formula	symmetry	case	theory	remark	result
4H-silicon carbide	-	Co_{C} defect, 4H, C k site, -1 charge state, off-center Co, resembling a vacancy–interstitial pair	hybrid DFT (HSE06)	from a small supercell, whose images affect the defect strongly	d(Co–C) for the nearest C atom among the neighbours of Co and of its original site 2.04 angstrom; Co–C bond-stretching force constant (closest C atom among the neighbours of Co and of its original site) 8.4 eV/Å²; d(Co–Si) for the nearest Si atom among the neighbours of Co and of its original site 2.07 angstrom; Co–Si bond-stretching force constant (closest Si atom among the neighbours of Co and of its original site) 13.9 eV/Å²; d(Co–C) for the 2nd–3rd closest C neighboring Co or its starting site 2.07 angstrom; Co–C bond-stretching force constant k (2nd–3rd closest C among the neighbours of Co and of its original site) 6.5 eV/Å²
carbon	#227	Co_{i} defect, charge state -1	hybrid DFT (HSE06)	from a small supercell, whose images affect the defect strongly	Co–C distance to the 3 nearest C neighbors 1.72 angstrom; harmonic cobalt–carbon stretch constant for the 3 closest carbon atoms 28.0 eV/Å²; Co–C distance (4th to 6th nearest C atoms) 1.77 angstrom; bond-stretching force constant k between Co and its 4th through 6th closest C atoms 22.4 eV/Å²; Co–C distance (7th nearest C atom) 2.00 angstrom; Co–C stretching force constant for the 7th nearest C atom 8.7 eV/Å²